| Compound | Space group | Functional | E_vac − E_F [eV] |
|---|---|---|---|
| Ru4Pt3 (001) | I4/mmm, tetragonal | DFT-r2SCAN | 5.32 |
| Ca2GaGeN (11-1) | P2_1/m, monoclinic | DFT-r2SCAN | 3.26 |
| Zr2GaN (10-11) | P6_3/mmc, hexagonal | DFT-r2SCAN | 3.78 |
| La2SnTe (22-1) | C2/c, monoclinic | r2SCAN+rVV10 | 3.48 |